Simulation summary

cyclo[C(CH2C)CHCHCHCH] adsorbed on Ir(100); rev-vdW-DF2; net adsorbate charge (Bader partitioning of the electron density) -0.34 e; adsorption-induced work function change at a coverage of one adsorbate per 1.19 nm² -1.15 eV; largest harmonic frequency of the adsorbed species 3062 cm^-1